Calculated properties

C18H19BrO2 in P2_1 by r2SCAN+rVV10 shifted to the HSE06 gap -> energy at which direct absorption first reaches 1 per micrometre 3.81 eV, calculated blueshift of the absorption onset from the bandgap 0.08 eV, energy at which direct absorption first reaches 10 per micrometre 4.42 eV, direct absorption coefficient at 589 nm 0.00 per μm, theoretical maximum power conversion efficiency of a 0.5 μm thick solar cell from direct absorption 0.2 %
SrSnO3 (strontium tin oxide) in P2_1/c by r2SCAN shifted to the HSE06 gap -> energy at which direct absorption first reaches 1 per micrometre 4.34 eV, calculated blueshift of the absorption onset from the bandgap 0.20 eV, energy at which direct absorption first reaches 10 per micrometre 5.13 eV, direct absorption coefficient at 589 nm 0.00 per μm, theoretical maximum power conversion efficiency of a 0.5 μm thick solar cell from direct absorption 0.0 %
MgPtF6 (magnesium platinum fluoride) in C2/m by r2SCAN+rVV10 shifted to the HSE06 gap -> energy at which direct absorption first reaches 1 per micrometre 4.88 eV, calculated blueshift of the absorption onset from the bandgap 0.27 eV, energy at which direct absorption first reaches 10 per micrometre 7.03 eV, direct absorption coefficient at 589 nm 0.00 per μm, theoretical maximum power conversion efficiency of a 0.5 μm thick solar cell from direct absorption 0.0 %
C32H26CoF6N2O6 in P-1 by r2SCAN+rVV10 shifted to the HSE06 gap -> energy at which direct absorption first reaches 1 per micrometre 3.67 eV, calculated blueshift of the absorption onset from the bandgap 0.38 eV, energy at which direct absorption first reaches 10 per micrometre 3.71 eV, direct absorption coefficient at 589 nm 0.00 per μm, theoretical maximum power conversion efficiency of a 0.5 μm thick solar cell from direct absorption 0.9 %
Ba2HfS4 in Pnma by r2SCAN+rVV10 shifted to the HSE06 gap -> energy at which direct absorption first reaches 1 per micrometre 3.79 eV, calculated blueshift of the absorption onset from the bandgap 0.44 eV, energy at which direct absorption first reaches 10 per micrometre 4.10 eV, direct absorption coefficient at 589 nm 0.00 per μm, theoretical maximum power conversion efficiency of a 0.5 μm thick solar cell from direct absorption 0.4 %
Rb3BiCl6 (rubidium bismuth chloride) in P2_1/c by r2SCAN shifted to the HSE06 gap with spin–orbit coupling -> energy at which direct absorption first reaches 1 per micrometre 3.98 eV, calculated blueshift of the absorption onset from the bandgap 0.04 eV, energy at which direct absorption first reaches 10 per micrometre 3.98 eV, direct absorption coefficient at 589 nm 0.00 per μm, theoretical maximum power conversion efficiency of a 0.5 μm thick solar cell from direct absorption 0.0 %
RbLaMgCl6 in P-31c by r2SCAN+rVV10 shifted to the HSE06 gap -> energy at which direct absorption first reaches 1 per micrometre 6.57 eV, calculated blueshift of the absorption onset from the bandgap 0.03 eV, energy at which direct absorption first reaches 10 per micrometre 6.67 eV, direct absorption coefficient at 589 nm 0.00 per μm, theoretical maximum power conversion efficiency of a 0.5 μm thick solar cell from direct absorption 0.0 %
SrZnFe(PO4)2 in P-1 by r2SCAN+U shifted to the HSE06 gap -> energy at which direct absorption first reaches 1 per micrometre 4.04 eV, calculated blueshift of the absorption onset from the bandgap 0.22 eV, energy at which direct absorption first reaches 10 per micrometre 6.78 eV, direct absorption coefficient at 589 nm 0.00 per μm, theoretical maximum power conversion efficiency of a 0.5 μm thick solar cell from direct absorption 0.0 %